F-43m AlSb host with magnesium incorporated at 3.12% of the aluminum lattice positions (5.4×10²⁰ cm⁻³), ordered doping with neutral centers, lattice parameters constrained to undoped r2SCAN+rVV10 values, excluding spin-orbit coupling by TASK on r²SCAN geometries (remark: not checked against measurements) -> free-hole-to-acceptor ratio p/NA 1
Si3Ge (P-4m2) with Ga on 1.56% of the Ge sites (1.9×10²⁰ cm⁻³), ordered alloy, periodic array of neutral dopants, at the undoped r2SCAN lattice, no spin-orbit coupling by LAK on r²SCAN geometries (remark: not checked against measurements) -> free-hole-to-acceptor ratio p/NA 1
GaAlAs2 (P-4m2) at a substitutional Zn doping level of 1.4×10²¹/cm³ (12.5% of Ga positions), ordered alloy, neutral dopants in a periodic supercell, undoped r2SCAN lattice parameters, without SOC by r2SCAN (remark: not checked against measurements) -> free-hole-to-acceptor ratio p/NA 1
F-43m ZnTe host with lithium incorporated at 3.12% of the zinc lattice positions (5.6×10²⁰ cm⁻³), ordered doping with neutral centers, lattice parameters constrained to undoped r2SCAN+rVV10 values, excluding spin-orbit coupling by TASK on r²SCAN geometries (remark: not checked against measurements) -> free-hole-to-acceptor ratio p/NA 1
GaP (F-43m) with Si on 6.25% of the P sites (1.5×10²¹ cm⁻³), periodic array of neutral dopants, at the undoped r2SCAN lattice, no spin-orbit coupling by HSE06 on r²SCAN geometries (remark: not checked against measurements) -> free-hole-to-acceptor ratio p/NA 1, calculated undoped band-gap energy Eg0 2.263 eV
crystalline AlAs (F-43m) containing 6.25 C_As impurities per hundred As sites (1.4×10²¹ cm⁻³), non-SOC calculation, ordered array of neutral impurities, host at its undoped r2SCAN lattice constants by LAK on r²SCAN geometries (remark: not checked against measurements) -> free-hole-to-acceptor ratio p/NA 1
crystalline GaSb (F-43m) containing 6.25 Ge_Sb impurities per hundred Sb sites (1.1×10²¹ cm⁻³), ordered doping with neutral centers, lattice parameters constrained to undoped r2SCAN+rVV10 values, excluding spin-orbit coupling by r2SCAN (remark: not checked against measurements) -> free-hole-to-acceptor ratio p/NA 1
F-43m GaAs host with mercury incorporated at 1.56% of the gallium lattice positions (3.4×10²⁰ cm⁻³), non-SOC calculation, ordered array of neutral impurities, host at its undoped r2SCAN lattice constants by r2SCAN (remark: not checked against measurements) -> free-hole-to-acceptor ratio p/NA 1
InAlP2 (P-4m2) at a substitutional Cd doping level of 1.4×10²¹/cm³ (12.5% of Al positions), ordered alloy, neutral dopants in a periodic supercell, undoped r2SCAN lattice parameters, without SOC by r2SCAN (remark: not checked against measurements) -> free-hole-to-acceptor ratio p/NA 1
F-43m BP host with beryllium incorporated at 1.56% of the boron lattice positions (6.7×10²⁰ cm⁻³), non-SOC calculation, ordered array of neutral impurities, host at its undoped r2SCAN lattice constants by r2SCAN (remark: not checked against measurements) -> free-hole-to-acceptor ratio p/NA 1
crystalline SiGe (F-43m) containing 6.25 Be_Si impurities per hundred Si sites (1.5×10²¹ cm⁻³), ordered alloy, neutral dopants in a periodic supercell, undoped r2SCAN lattice parameters, without SOC by LAK on r²SCAN geometries (remark: not checked against measurements) -> free-hole-to-acceptor ratio p/NA 2
F-43m SiGe host with vanadium incorporated at 3.12% of the silicon lattice positions (7.3×10²⁰ cm⁻³), ordered alloy, neutral dopants in a periodic supercell, undoped r2SCAN lattice parameters, without SOC by LAK on r²SCAN geometries (remark: not checked against measurements) -> free-hole-to-acceptor ratio p/NA 1
F-43m GaP host with carbon incorporated at 1.56% of the phosphorus lattice positions (3.9×10²⁰ cm⁻³), non-SOC calculation, ordered array of neutral impurities, host at its undoped r2SCAN lattice constants by LAK on r²SCAN geometries (remark: not checked against measurements) -> free-hole-to-acceptor ratio p/NA 1
F-43m AlP host with magnesium incorporated at 3.12% of the aluminum lattice positions (7.6×10²⁰ cm⁻³), non-SOC calculation, ordered array of neutral impurities, host at its undoped r2SCAN lattice constants by HSE06 on r²SCAN geometries (remark: not checked against measurements) -> free-hole-to-acceptor ratio p/NA 1, calculated undoped band-gap energy Eg0 2.285 eV
BP (F-43m) with C on 1.56% of the P sites (6.7×10²⁰ cm⁻³), periodic array of neutral dopants, at the undoped r2SCAN lattice, no spin-orbit coupling by r2SCAN (remark: not checked against measurements) -> free-hole-to-acceptor ratio p/NA 1